DFT results

According to r2SCAN+rVV10, MgBa2H6 (space group P63mc) has a bulk modulus of 40 GPa. According to r²SCAN, Tm2Te3 (space group Fddd) has a bulk modulus of 36 GPa. At the r²SCAN level, SrCaBiTaO6 (space group P21) shows a bulk modulus of 113 GPa. According to r²SCAN, Nd2Te3O12 (space group C2/c) has a bulk modulus of 86 GPa. Experimentally, V2O5 (Pmmn) has a bulk modulus of 50 GPa. At the r2SCAN+rVV10 level, V2O5 (space group P21/m) shows a bulk modulus of 51 GPa. At the r2SCAN+rVV10 level, gadolinium aluminum garnet (Al5Gd3O12) shows a bulk modulus of 189 GPa. According to r2SCAN+rVV10, Ca2MgCdAs2Te (space group R3m) has a bulk modulus of 52 GPa. According to r²SCAN, Zn3N2 (space group R-3m) has a bulk modulus of 115 GPa. At the r2SCAN+rVV10 level, TaCo20Se42 (space group P-3) shows a bulk modulus of 62 GPa. At the r²SCAN level, CdGa2GeAs4 (space group I-42m) shows a bulk modulus of 66 GPa. At the r²SCAN level, PbPd3Mn2 (space group P4/nmm) shows a bulk modulus of 75 GPa. At the r²SCAN level, Cu3Si (space group I4/mmm) shows a bulk modulus of 164 GPa. According to r2SCAN+U, V2HgO6 (space group C2/m) has a bulk modulus of 34 GPa. At the r²SCAN level, Be2GeSiN4 (space group Pc) shows a bulk modulus of 217 GPa. According to r²SCAN, Sn15MoGe31Si16As (space group P1) has a bulk modulus of 69 GPa. According to r²SCAN, Sn3ScCa4 (space group I4/mcm) has a bulk modulus of 41 GPa.